First-principles data

Compound	Space group	Case	Theory	Remark	Result
Ge1 Ni1 Si1 Ti1	Pmn21	(100) surface, 5.8 Å film	r2SCAN	-	WF 4.50 eV
S2 Se1 Te3 Zn6	P3m1	-	PBEsol	-	formation energy per atom -0.52 eV atom⁻¹
Mg2 N4 Si1 Sn1	I-4	neutral point defect Si_i, 32-atom cell, from the pure elements	r2SCAN	doubtful: it includes the strain energy of another functional's geometry	E_form 5.26 eV
Ge1 Se2 Sn1	P21/m	-	LDA	-	volume per atom 23.8 Å³ per atom
Ir2P	Fm-3m	(111) surface, 16.1 Å film	PBE	-	⟨dNN⟩ 2.404 Å; z_max − z_min of the slab's atomic positions 14.32 Å; shortest interatomic distance 2.389 Å
Mo1 S4 W1	-	two-dimensional (2D) nanosheet, under +2% of biaxial strain in its plane	vdW-DF2	-	VBM depth below vacuum 6.02 eV
WS2 (tungsten disulphide)	-	point defect P_S in a sheet, 1 in 24	PBEsol	doubtful: the moment doesn't fit the electron count, so bands are partly filled on this k-mesh	total magnetic moment per cell 0.507 μ_B; max. atomic spin moment ms 0.062 μ_B
Pt1 Te1	R-3m	neutral point defect V_Te, 28-atom cell, Pt-rich	rev-vdW-DF2	doubtful	E_form 1.76 eV